First-principles data

| Crystal | Symmetry | Case | experiment | Method | Remark | Result |
|---|---|---|---|---|---|---|
| ordered Sn0.5Si0.25Ge0.25 | P2/m | 1/1 SL | - | DFT (r2SCAN) | - | density of electronic states g(E) within roughly 0.4 eV on either side of the Fermi level 0.161 states/eV per atom |
| MnCoAs2P2 | P2 | 2/2 SL | - | DFT-LDA | - | density of electronic states g(E) within roughly 0.4 eV on either side of the Fermi level 0.472 states/eV per atom; electron spin polarization in an energy window around EF -19.02 %; highest spin moment of any atom 0.488 Bohr magnetons |
| Zr2TaNbN4 | Cm | 1 + 1 superlattice | - | AM05 | - | density of electronic states g(E) within roughly 0.4 eV on either side of the Fermi level 0.338 states/eV per atom |
| TaNbPb2S4 (tantalum niobium lead sulfide) | P-6m2 | 1/1 SL | - | BLYP | - | density of electronic states g(E) within roughly 0.4 eV on either side of the Fermi level 0.337 states/eV per atom |
| FeCoB2 (iron cobalt boride) | Pmn21 | - | - | DFT (PBE) | - | density of electronic states g(E) within roughly 0.4 eV on either side of the Fermi level 0.672 states/eV per atom; electron spin polarization in an energy window around EF -48.45 %; highest spin moment of any atom 1.256 Bohr magnetons |
| LiNbNCl | P-6m2 | - | - | r2SCAN+rVV10 | doubtful | density of electronic states g(E) within roughly 0.4 eV on either side of the Fermi level 0.391 states/eV per atom |
| ZrTaCN | P4/mmm | - | - | DFT (PBEsol) | - | density of electronic states g(E) within roughly 0.4 eV on either side of the Fermi level 0.323 states/eV per atom |
| La-Pb compound La3Pb | Pm-3m | - | - | DFT (PBE) | - | density of electronic states g(E) within roughly 0.4 eV on either side of the Fermi level 1.214 states/eV per atom |
| 1T-CoTe2 | - | - | - | DFT (r2SCAN) | - | density of electronic states g(E) within roughly 0.4 eV on either side of the Fermi level 0.464 states/eV per atom |
| Hf3Zr3C2N2 | Pm | 2/2 SL | - | DFT-LDA | - | density of electronic states g(E) within roughly 0.4 eV on either side of the Fermi level 0.519 states/eV per atom |
| Cu | Fm-3m | - | plasma energy 9.3 eV (optical constants) | vdW-DF-cx | - | density of electronic states g(E) within roughly 0.4 eV on either side of the Fermi level 0.288 states/eV per atom; Drude plasma energy ħω_p averaged over directions 9.216 eV; direction-averaged ρλ 6.561 10⁻¹⁶ Ω m² |
| ordered PtGe0.5Si0.5 | Pmn21 | - | - | WC | - | density of electronic states g(E) within roughly 0.4 eV on either side of the Fermi level 0.266 states/eV per atom |
| Ta4Nb2C3N3 | P-62m | 2/2 SL | - | DFT (PBEsol) | - | density of electronic states g(E) within roughly 0.4 eV on either side of the Fermi level 0.481 states/eV per atom |
| Ta-Mo-Co compound Ta2MoCo | Fm-3m | - | - | PW91 | - | density of electronic states g(E) within roughly 0.4 eV on either side of the Fermi level 0.710 states/eV per atom; electron spin polarization in an energy window around EF 27.28 %; highest spin moment of any atom 0.949 Bohr magnetons |
| Ni-Nb-Mo compound NiNbMo2 | Fm-3m | - | - | DFT (r2SCAN) | - | density of electronic states g(E) within roughly 0.4 eV on either side of the Fermi level 1.290 states/eV per atom |
| TiGaAl2Sb4 (titanium gallium aluminum antimonide) | P-4m2 | - | - | rVV10 | doubtful | density of electronic states g(E) within roughly 0.4 eV on either side of the Fermi level 0.425 states/eV per atom; electron spin polarization in an energy window around EF 80.22 % |
| TiSiGe2 | P-4m2 | - | - | DFT (PBE) | - | density of electronic states g(E) within roughly 0.4 eV on either side of the Fermi level 0.618 states/eV per atom; C11 80.41 GPa; C12 40.78 GPa; C13 57.41 GPa; C33 110.3 GPa; C44 -70.04 GPa |
| ordered Ta0.5Nb0.5W2 | Cmmm | 1/1 SL | - | DFT (r2SCAN) | - | density of electronic states g(E) within roughly 0.4 eV on either side of the Fermi level 0.461 states/eV per atom |
| Y-Ir-Mg compound YIrMg | Imma | - | - | rev-vdW-DF2 | - | density of electronic states g(E) within roughly 0.4 eV on either side of the Fermi level 0.587 states/eV per atom |
| Fe-Co-Pt compound Fe2Co3Pt3 | P-4m2 | - | - | DFT (PBE) | - | density of electronic states g(E) within roughly 0.4 eV on either side of the Fermi level 0.930 states/eV per atom; electron spin polarization in an energy window around EF -47.68 %; highest spin moment of any atom 2.987 Bohr magnetons |
| TaNbSi2C4 | P3m1 | 1 + 1 superlattice | - | DFT (PBEsol) | - | density of electronic states g(E) within roughly 0.4 eV on either side of the Fermi level 0.367 states/eV per atom |
| MgCuO2 | P-6m2 | - | - | DFT (PBEsol) | - | density of electronic states g(E) within roughly 0.4 eV on either side of the Fermi level 0.414 states/eV per atom |
| Ni-Pd compound NiPd | P-3m1 | 2/2 SL | - | DFT (PBE) | - | density of electronic states g(E) within roughly 0.4 eV on either side of the Fermi level 1.628 states/eV per atom; electron spin polarization in an energy window around EF -60.37 %; highest spin moment of any atom 0.808 Bohr magnetons |
| Ti4P2IBr | P-6m2 | 2/2 SL | - | PW91 | - | density of electronic states g(E) within roughly 0.4 eV on either side of the Fermi level 0.622 states/eV per atom |
| VGeO4 | Cmmm | 1/1 SL | - | DFT (PBE) | doubtful | density of electronic states g(E) within roughly 0.4 eV on either side of the Fermi level 0.381 states/eV per atom; electron spin polarization in an energy window around EF 87.01 % |
| Ni3SeS | R32 | 2/2 SL | - | DFT (PBE) | - | density of electronic states g(E) within roughly 0.4 eV on either side of the Fermi level 0.487 states/eV per atom |
| Al-Mn-Ni compound Al2MnNi | P4/mmm | - | - | DFT (PBE) | - | density of electronic states g(E) within roughly 0.4 eV on either side of the Fermi level 0.485 states/eV per atom; electron spin polarization in an energy window around EF -19.31 %; highest spin moment of any atom 2.207 Bohr magnetons |
| Ta2W2Se7S | Cm | 1 + 1 superlattice | - | PBE+D3(BJ) | doubtful | density of electronic states g(E) within roughly 0.4 eV on either side of the Fermi level 0.362 states/eV per atom |
| SbAlNAs | P3m1 | - | - | SCAN | doubtful | density of electronic states g(E) within roughly 0.4 eV on either side of the Fermi level 0.125 states/eV per atom |
| Y2Al2SiGe | Amm2 | 1/1 SL | - | rSCAN | - | density of electronic states g(E) within roughly 0.4 eV on either side of the Fermi level 0.270 states/eV per atom |
| hcp Ni | P63/mmc | - | Ni (fcc, Fm-3m): ordered moment 0.6 μB (for Ni, 0 K, neutron diffraction) | DFT (PBEsol) | - | density of electronic states g(E) within roughly 0.4 eV on either side of the Fermi level 1.631 states/eV per atom; electron spin polarization in an energy window around EF -72.23 %; highest spin moment of any atom 0.666 Bohr magnetons |
| Ta2N (tantalum nitride) | R-3m | - | - | r2SCAN+rVV10 | - | density of electronic states g(E) within roughly 0.4 eV on either side of the Fermi level 0.526 states/eV per atom |